[DFT-PBEsol] Al5Cr [C2/c, No. 15], Pb atom occupying an Al lattice site (next to 9 Al and 3 Cr), 1 of 30 replaced (remark: doubtful): largest atomic spin magnetic moment = 0.321 Bohr magnetons
[WC] Ga6YCa2 [P6/mmm, No. 191], (10-10) slab, film 19.0 angstroms in thickness (remark: doubtful: it includes the strain energy of another functional's geometry): γ_surf = 1.0 J/m2
[r2SCAN+SOC] BiRuAs [P21/c, No. 14], (0 1 0) slab, film 9.7 angstroms in thickness (remark: doubtful: it includes the strain energy of another functional's geometry): γ_surf = 0.9 J/m2
[DFT-r2SCAN] SrMgGe [Pnma], (100) surface, 3.9 Å film: mean NN distance = 2.965 Å, slab thickness d between the centres of the outermost atoms = 2.767 Å, minimum nearest-neighbour distance = 2.803 Å
[HSEsol] SnInHf4 [P4/mcc, No. 124], (1 0 1) slab, film 8.6 angstroms in thickness (remark: doubtful: it includes the strain energy of another functional's geometry): γ_surf = 1.7 J/m2
[HISS] CoSrNa2O4 [I-4, No. 82], (1 0 0) slab, film 5.7 angstroms in thickness: E_vac − E_CBM = 3.5 eV
[DFT-HSE06] Ti5In4Ga [P4/mmm], (101) surface, 11.6 Å film: theoretical band gap = 0.0 eV
[DFT-PBEsol] Sn2Al3ZnCa3 [P31m, No. 157]: a-axis length = 7.257 Å, lattice parameter c = 4.469 Å